Simulation summary

Q: What does ωB97M-V//ωB97X-D3(BJ) give for gaseous SiF2(OH) (name: difluoro(hydroxo)silicon)?
A: The Si(3s) character of the hole left by vertical ionisation is 37 %, the Si(3p) character of the hole left by vertical ionisation is 28 %, the F(2p) character of the hole left by vertical ionisation is 14 %, the O(2p) character of the hole left by vertical ionisation is 13 %, the weight of the vertical-ionisation hole orbital outside the span of the occupied free-atom shells is 7 % and the root-mean-square radius of the orbital emptied on vertical ionisation is 1.5 Å.

Q: What does ωB97M-V//ωB97X-D3(BJ) give for gaseous SiF(NH2) (name: amidofluorosilicon)?
A: The Si(3s) character of the hole left by vertical ionisation is 46 %, the Si(3p) character of the hole left by vertical ionisation is 29 %, the F(2p) character of the hole left by vertical ionisation is 9 %, the N(2p) character of the hole left by vertical ionisation is 7 % and the root-mean-square radius of the orbital emptied on vertical ionisation is 1.5 Å.

Task: estimate the ωB97M-V//ωB97X-D3(BJ) result for gaseous Si(NH2)(OMe) (name: amido(methoxo)silicon).
Answer: Si(3s) character of the hole left by vertical ionisation 38 %, Si(3p) character of the hole left by vertical ionisation 30 %, O(2p) character of the hole left by vertical ionisation 17 %, N(2p) character of the hole left by vertical ionisation 4 %, H(1s) character of the hole left by vertical ionisation 4 % and root-mean-square radius of the orbital emptied on vertical ionisation 1.6 Å